DFT results

r²SCAN molecular dynamics predicts that a recoiling O atom in IGZO (layered, ordered Ga/Zn sites, lattice constants b < a < c, 2 Ga + 2 Zn neighbours, 182 atoms, T = 0 K, PKA direction [1 -0.3 -0.75], 42° from the nearest bond direction, impact parameter 0.3 Å on the O atom 2.6 Å along the path, single run with E$_{PKA}$ = 24.8 eV) (remark: may be off, as a trajectory didn't conserve energy well) has a distance of the struck atom from its site (at 28.01 fs) of 2.60 Å, a distance of the struck atom from its site (at 42.02 fs) of 2.26 Å, a distance of the struck atom from its site (at 62.42 fs) of 1.72 Å, a distance of the struck atom from its site (at 93.19 fs) of 1.13 Å, a distance of the struck atom from its site (at 138.79 fs) of 0.28 Å and a distance of the struck atom from its site (at 209.22 fs) of 0.13 Å.